First-principles data

* MgFe3B4 [Cmcm]: r²SCAN B–B nearest-neighbor distance 1.88 angstrom, minimum Fe–B interatomic distance 2.04 angstrom, minimum Mg–B interatomic distance 2.48 angstrom
* LaY5N6 [C2/m]: r²SCAN energy above the ground-state hull 35 meV/atom, cohesive energy 6.29 eV/atom, density 6.02 g/cm^3